First-principles data

- (0001)-oriented rhombohedral Au2Zr6N5 surface in R-3m, #166, slab: large: RPBE energy of fluorine adsorption with the revised Perdew–Burke–Ernzerhof (RPBE) functional 0.22 eV
- monoclinic Pd3PtSb4 in P2/m, #10: r²SCAN (remark: with spin-orbit coupling) energy above the convex hull of competing phases 42 meV per atom